Calculated properties

According to DFT-r2SCAN, Mo11Cr5 (Pm) has a Mo 4d contribution to N(E_F) in states per eV per Mo atom of 0.27 and a Cr 3d contribution to N(E_F) in states per eV per Cr atom of 0.33.